Calculated properties

Formula	Symmetry	Theory	Result
Mn2Pt3Ga	C2/m	r²SCAN	Mn 3d projected DOS at the Fermi level (states/eV per Mn atom) 0.22; Pt 5d projected DOS at the Fermi level (states/eV per Pt atom) 0.13; Ga 4s projected DOS at the Fermi level (states/eV per Ga atom) 0.043; Ga 4p projected DOS at the Fermi level (states/eV per Ga atom) 0.25
TaAgAu2	R3m, #160	r²SCAN	Ta 5d projected DOS at the Fermi level (states/eV per Ta atom) 0.82; Ag 4d projected DOS at the Fermi level (states/eV per Ag atom) 0.039; Au 5d projected DOS at the Fermi level (states/eV per Au atom) 0.084
Sc2ZrAg	P4/mmm	r²SCAN	Sc 3d projected DOS at the Fermi level (states/eV per Sc atom) 1.01; Zr 4d projected DOS at the Fermi level (states/eV per Zr atom) 1.14; Ag 4d projected DOS at the Fermi level (states/eV per Ag atom) 0.039
Fe5Ga	Cmmm, #65	r²SCAN	Fe 3d projected DOS at the Fermi level (states/eV per Fe atom) 0.48; Ga 4s projected DOS at the Fermi level (states/eV per Ga atom) 0.054; Ga 4p projected DOS at the Fermi level (states/eV per Ga atom) 0.22
PtAu3Bi6	P21/c	r2SCAN+rVV10	Pt 5d projected DOS at the Fermi level (states/eV per Pt atom) 0.21; Au 5d projected DOS at the Fermi level (states/eV per Au atom) 0.096; Bi 6s projected DOS at the Fermi level (states/eV per Bi atom) 0.035; Bi 6p projected DOS at the Fermi level (states/eV per Bi atom) 0.48
Gd9Bi5O5	P4/n, #85	r²SCAN	Gd 5d projected DOS at the Fermi level (states/eV per Gd atom) 0.45; Gd 4f projected DOS at the Fermi level (states/eV per Gd atom) 0.082; Bi 6s projected DOS at the Fermi level (states/eV per Bi atom) 0.005; Bi 6p projected DOS at the Fermi level (states/eV per Bi atom) 0.069; O 2p projected DOS at the Fermi level (states/eV per O atom) 0.022
Cr2IrB2	Cmcm	r²SCAN	Cr 3d projected DOS at the Fermi level (states/eV per Cr atom) 0.59; Ir 5d projected DOS at the Fermi level (states/eV per Ir atom) 0.48; B 2p projected DOS at the Fermi level (states/eV per B atom) 0.073
Pd5AgAs2	Immm	r²SCAN	Pd 4d projected DOS at the Fermi level (states/eV per Pd atom) 0.33; Ag 4d projected DOS at the Fermi level (states/eV per Ag atom) 0.065; As 4s projected DOS at the Fermi level (states/eV per As atom) 0.064; As 4p projected DOS at the Fermi level (states/eV per As atom) 0.55